Calculated properties

A film, in (110) orientation, of CuTiZr (~9 Å thick, outermost Cu replaced by Ag) was studied in GGA-PBEsol, where its magnetic moment equals 0.24 μB/atom.
A (010) film of MnCr2TaO8 (about 10 Å thick (on the ordered crystal's own axes), with S for the outermost O) was studied in GGA-PBEsol (remark: doubtful: the cells may differ in a second way, such as a distortion that only some of them made, so their differences needn't come from the stated change), where its magnetic moment equals 0.76 μB/atom.
The (110) surface of inverse Heusler GaNiFe$_2$ (t$_{film}$ = 4.0 Å) was studied in HSE, where its magnetic moment equals 1.74 μB/atom.
The (010) surface of FeMnSc$_2$CGe$_2$ (space group No. 8) (t$_{film}$ = 3.7 Å) was studied in GGA-PBEsol, where its magnetic moment equals 0.46 μB/atom.
Within BEEF-vdW, the (110) surface of Fe3Ge (space group Fm-3m) (8.0 Å film) is found to have a magnetic moment of 1.61 μB/atom.
A film, in (110) orientation, of PtRhMnMg (~9 Å thick, outermost Mg replaced by Zn) was studied in r²SCAN, where its magnetic moment equals 1.22 μB/atom.
A film, in (10$\bar{1}$0) orientation, of VTl$_2$AgCl$_6$ (thickness: approx. 12 Å, indexing: ordered cell, substitution: Br for outermost Cl) was studied in GGA-PBEsol, where its magnetic moment equals 0.20 μB/atom.
Within DFT-LDA, the (001) surface of NiPd$_2$ (space group No. 139) (t$_{film}$ = 21.8 Å) is found to have a magnetic moment of 0.47 μB/atom.
Within DFT-LDA, KGeVCl$_6$ (space group No. 149) is found to have a magnetic moment of 0.22 μB/atom.
Mn2Zr3S8 (space group C2/m) was studied in HSE, where its magnetic moment equals 0.77 μB/atom.
The (100) surface of NpAsS (space group P4/nmm) (3.8 Å film) was studied in DFT-LDA, where its magnetic moment equals 1.29 μB/atom.
Within GGA-PBEsol, the (111) surface of fluorite-type neptunium dihydride (t$_{film}$ = 14.8 Å) (remark: not the ground state) is found to have a magnetic moment of 1.32 μB/atom.
Within HSE, the (110) surface of Co$_5$Fe (space group No. 123) (t$_{film}$ = 5.2 Å) (remark: doubtful: the cells may be in different spin or electronic states, so their differences needn't come from the stated change) is found to have a magnetic moment of 2.08 μB/atom.
The (101) surface of Ga$_4$NiTi$_5$ (space group No. 123) (t$_{film}$ = 11.0 Å) was studied in r²SCAN, where its magnetic moment equals 0.17 μB/atom.
Within HSE, Ga$_2$Mn$_2$Ge (space group No. 164) is found to have a magnetic moment of 1.12 μB/atom.
Within GGA-PBEsol, the (111) surface of Co$_6$Ta$_2$B (space group No. 225) (t$_{film}$ = 16.9 Å) is found to have a magnetic moment of 0.14 μB/atom.